A Na_Ca center in CaY2ZrAs4 (space group P2/m) (1 in 4) was studied in HISS, where its electronic DOS in a window of about ±0.4 eV centered on the Fermi energy equals 0.162 states/eV per atom.